First-principles data

## carbon diselenide (Pa-3, #205)
r²SCAN+rVV10 results
bulk modulus: 8 GPa

## CdMoN2 (P63mc)
PET-OMAD-S (machine-learned potential) results
bulk modulus: 209 GPa

## TiIrCoCu (F-43m)
PBEsol results
bulk modulus: 223 GPa

## ordered Cd0.5Hg0.5Se (P-4m2, #115)
Stillinger-Weber (force field) results
bulk modulus: 53 GPa

## AlGaRh2Fe2Ti2 (P-4m2, #115)
PBEsol results
bulk modulus: 217 GPa

## RuTi6TeSe (P-62m, #189)
PBEsol results
bulk modulus: 140 GPa

## Hg3Zn3SSe5 (P3m1)
Stillinger-Weber (force field) results
bulk modulus: 62 GPa

## ScGa5N6 (Pmm2, #25)
GFN1-xTB (tight binding) results
bulk modulus: 103 GPa

## ZnPbP2 (Aem2)
PET-OMat-S (machine-learned potential) results
bulk modulus: 55 GPa

## Pb3SrPo4 (Pm-3m, #221)
r²SCAN results
bulk modulus: 37 GPa

## Al5AuMoW (Pmm2, #25)
PET-MAD-S 1.6 (machine-learned potential) results
bulk modulus: 150 GPa

## TiBa2O3F2 (P4/nmm, #129)
SevenNet-l3i5 (machine-learned potential) results
bulk modulus: 82 GPa

## Sr3Ca3Zn2 (Pmm2)
PET-OMat-S (machine-learned potential) results
bulk modulus: 18 GPa

## LaH2Cl (R-3m)
PET-OMAD-S+D3(BJ) (machine-learned potential) results
bulk modulus: 47 GPa

## PtCo4Nb (F-43m, #216)
LDA results
bulk modulus: 272 GPa

## ordered In0.6Ga0.4N (I-4m2, #119)
PBEsol results
bulk modulus: 153 GPa

## cadmium germanium arsenide (P-4m2, #115)
PBEsol results
bulk modulus: 59 GPa
experiment: CdGeAs2 (I-42d): bulk modulus = 70 GPa

## CaTiS3 (Pm-3m)
WC results
bulk modulus: 83 GPa

## Ga4Ir2Sc (R-3m, #166)
r²SCAN results
bulk modulus: 155 GPa

## Cd3Ti9CN2 (P-3m1, #164)
MACE-MPA-0 (machine-learned potential) results
bulk modulus: 132 GPa

## AlAg2Ti (P4/mmm, #123)
EAM (force field) results
remark: doubtful: it relaxed to a cell whose proportions differ from the given one's by over 8%
bulk modulus: 102 GPa

## Sn2MgPbSe4 (Cmmm, #65)
MACE-MPA-0 (machine-learned potential) results
bulk modulus: 49 GPa

## AgYSe2 (R-3m, #166)
PBEsol results
bulk modulus: 69 GPa

## PdK2Se2 (Cmc2_1, #36)
MACE-MPA-0 (machine-learned potential) results
bulk modulus: 25 GPa